Simulation summary

[LDA on r2SCAN+rVV10 geometries] free-standing (-111) slab of monoclinic (P21/c) ZrO2 with 6 cation layers, 1 Zr of the outermost cation layer replaced by Ba, with 1 O vacancy, per 44 Å² cell, no adsorbates (remark: not checked against measurements): ΔE_sol per Ba, B1 BaO → m-ZrO2 = -1.238 eV per Ba, vacuum-level step change ΔΔE_vac (doped minus undoped, dopant side minus opposite side) = -1.71 eV
[r2SCAN on r2SCAN+rVV10 geometries] 6-cation-layer unsupported (101) slab of anatase TiO2 (space group I41/amd), 2×1 cell, bare, 1 Ba on Ti sites and 1 O vacancy per 39 Å² cell, dopants in the outermost cation layer (remark: not checked against measurements): solution energy (taking up rock-salt BaO and giving off rutile TiO2) = -0.755 eV per Ba, vacuum-level step change ΔΔE_vac (doped minus undoped, dopant side minus opposite side) = -2.51 eV
[r2SCAN on r2SCAN+rVV10 geometries] free-standing Hf0.5Zr0.5O2 slab (parent phase: polar orthorhombic Pca21, orientation: (001), cation layers: 6), P along c, Hf and Zr in alternate planes, 1×2 periodicity, 2 OH⁻ on the positive polar surface and 2 H⁺ on the negative polar surface, doping 1 Ba_Hf and 1 V_O per 53 Å², dopant sites in the top cation layer of the negative polar surface (remark: not checked against measurements): ΔE_sol per Ba, B1 BaO → m-HfO2 = -2.083 eV per Ba